Computed values

* Hg4SSeTe2 in #111: Stillinger-Weber (force field) C44 20.92 GPa, ν_VRH 0.348, longitudinal wave speed c_L in a polycrystal 2.963 km s⁻¹, v_t (polycrystal) 1.430 km s⁻¹, Debye temperature from elastic constants 154.1 K
* BaMg2As2O8 in #148: SevenNet-l3i5 (machine-learned potential) C44 37.40 GPa, ν_VRH 0.222, longitudinal wave speed c_L in a polycrystal 5.116 km s⁻¹, v_t (polycrystal) 3.059 km s⁻¹, Debye temperature from elastic constants 421.5 K
* Ba10MgCd in I4/mmm: PBEsol C44 10.11 GPa, ν_VRH 0.215, longitudinal wave speed c_L in a polycrystal 2.221 km s⁻¹, v_t (polycrystal) 1.339 km s⁻¹, Debye temperature from elastic constants 118.6 K
* LaTi2AlC in #123: PET-OMat-S (machine-learned potential) C44 28.61 GPa, ν_VRH 0.279, longitudinal wave speed c_L in a polycrystal 5.831 km s⁻¹, v_t (polycrystal) 3.228 km s⁻¹, Debye temperature from elastic constants 400.8 K
* Hg4SSe2Te in P-4m2: PET-OMat-S (machine-learned potential) C44 20.56 GPa, ν_VRH 0.345, longitudinal wave speed c_L in a polycrystal 2.792 km s⁻¹, v_t (polycrystal) 1.357 km s⁻¹, Debye temperature from elastic constants 144.1 K
* TaHfWMo in F-43m: PBEsol C44 60.57 GPa, ħω_p (directional average) 8.264 eV, orientation-averaged ρλ product 4.944 10⁻¹⁶ Ω m², ν_VRH 0.364, longitudinal wave speed c_L in a polycrystal 4.397 km s⁻¹, v_t (polycrystal) 2.034 km s⁻¹
* NiSnGe in #216: PBEsol C44 24.04 GPa, ħω_p (directional average) 6.207 eV, orientation-averaged ρλ product 10.90 10⁻¹⁶ Ω m², ν_VRH 0.373, longitudinal wave speed c_L in a polycrystal 4.314 km s⁻¹, v_t (polycrystal) 1.939 km s⁻¹
* CdPbTe2 in #166: LDA C44 27.82 GPa, ν_VRH 0.326, longitudinal wave speed c_L in a polycrystal 3.188 km s⁻¹, v_t (polycrystal) 1.621 km s⁻¹, Debye temperature from elastic constants 176.2 K